DFT results

compound & space group & functional & D(EF) [per eV per atom] \\
\hline
La₂Pt₄AuGa₃ & P4̄m2 & r2SCAN meta-GGA & 0.35 \\
Pd₈Pt₂Sb & C2/m & r2SCAN meta-GGA & 1.01 \\
Ba₂Pd₃AuSb₄ & P4̄m2 & r2SCAN+rVV10 & 0.47 \\
Fe₂Co₃Ni₂ & C2/m & r2SCAN meta-GGA & 0.71 \\